First-principles data

rVV10 run on C6H5BrN2 (P-1) finished: formation energy from the elements = -0.1 eV atom⁻¹
rVV10 run on C16H10ZnN4O2 (P-1), -2.4% uniaxial strain along [100] (remark: doubtful) finished: effective mass of electrons = 5.58 m_0
MACE-MPA-0 (machine-learned potential) run on Ir5Ni3 (I-4m2) finished: bulk modulus B = 313 GPa
r²SCAN run on Hf6RuTeSe (P-6) finished: theoretical density = 12.68 g/cm3, average nearest-neighbor distance ⟨dNN⟩ = 2.752 Å, cell length a = 7.698 Å, lattice constant c = 3.518 Å, d_avg (Hf site to first-shell neighbours) = 3.097 Å
RPA@r²SCAN run on CaInZnSi2 (I-4m2) finished: formation energy from the elements = 0.0 eV atom⁻¹
r²SCAN+D3(BJ)-ATM run on C4HN5 (P2_1/c), under uniaxial strain of +0.5% in the [100] direction finished: calculated electronic band gap = 4.3 eV
PBEsol run on MgIn2Se4 (P-42m) finished: single-crystal elastic constant C33 = 39.20 GPa, single-crystal elastic constant C44 = 21.73 GPa, polycrystalline Poisson's ratio ν (Hill average) = 0.287, aggregate compressional wave velocity VP = 3.340 km/s, transverse acoustic velocity vT in polycrystalline form = 1.826 km/s, Debye temperature ΘD from the average sound velocity = 200.0 K
PBEsol run on MgCd2Y3Au2Ag (Amm2), Amm2-type order, 33% pairs of dissimilar atoms finished: mean atomic volume = 22 Å3/atom